orthorhombic Cs4SnTe2S2 (space group Cmm2, No. 35) by DFT-PBEsol → mean electron mass 0.53 m_e
rhombohedral YBiI6 (space group R3, No. 146) by DFT (LDA) → mean electron mass 1.96 m_e